First-principles data

1. CoPtN [P4/mmm, no. 123]: DFT-r2SCAN V/N 10.9 Å³ per atom
2. Ho2CoGe6 [Cmce, no. 64]: DFT-r2SCAN V/N 18.6 Å³ per atom
3. Na2Ca9Sn3O4 [Cmmm], (021) surface: r2SCAN+rVV10 work function φ 2.43 eV
4. LiTl2In3F12(012) slab [P2_1/c, no. 14]: r2SCAN+rVV10 (remark: perhaps lowered by a distortion) surface energy γ 0.52 J m⁻²
5. Co4Ge3As [Pm, no. 6]: DFT-r2SCAN K0 156 GPa
6. Rh2SbTe(20-21) slab [P-6m2, no. 187]: r2SCAN+rVV10 surface energy γ 1.05 J m⁻²
7. ScAlO3 perovskite [Pnma]: r2SCAN, of the electrons alone, at long wavelengths optical birefringence 0.058, n 2.028
8. Hf2TaSe6 [P-31m]: r2SCAN+D4 shear elastic modulus 24 GPa, Young's modulus E 59 GPa
9. Pt6SnBi [I4mm, no. 107]: DFT-r2SCAN weighted surface energy of the Wulff shape 0.56 J m⁻², percentage of total facet area from the dominant form in the equilibrium morphology 70 %, ECS flatness 4.71, elongation of the crystal's equilibrium form 1, particle sphericity from the Wulff construction 0.63, energy of formation for a particle 5 nanometres in size -0.082 eV/atom
10. Ti8VB18 [P6/mmm]: DFT-r2SCAN energy relative to the most stable decomposition products 2 meV/atom, DOS(EF) 0.21 per eV per atom
11. La2CeYTi2O10(001) slab [Pm, no. 6]: DFT-PBEsol surface energy γ 0.41 J m⁻²
12. Cs2KHgInTeS3(101) slab [P2_1/c, no. 14]: DFT-r2SCAN surface energy γ 0.16 J m⁻²